{"compound": "Pt5SbP", "space_group": "P4/mmm, no. 123", "system": "(102) surface plane", "method": "r²SCAN", "E_surf [J/m^2]": 0.64}
{"compound": "CrB-type YSi", "space_group": "Cmcm", "system": "(111) surface", "method": "PBE", "E_surf [J/m^2]": 1.12}